Computed values

alpha-Ga2O3 [R-3c], vacant O lattice site, neutral charge state; HSE06 (partly with r2SCAN force constants) + T-matrix (remark: not checked against measurements; the change in the bonds probably reaches beyond the atoms calculated; a lower structure may have been missed; this charge state may not be the stable one); phonon frequency at the scattering resonance: 1.4 THz
non-crystalline InGaZnO4 carrying 6.9 OH per nm² of surface, C atom (in a molecule with no bond to the surface; bonded to 3 H and Si; one of 3 alike) of intact adsorbed SiMe3(NMe2), θ = 0.86 nm⁻²; PBEsol ΔSCF on r2SCAN+rVV10 geometries (remark: its lab check passed, but had no case like this; one small patch, and a learned potential made the glass; the surface is metastable, as it has a lower form); C 1s XPS peak position on a binding-energy scale zeroed at the adsorbate-free surface's vacuum level and calibrated with one measured line: 288.46 eV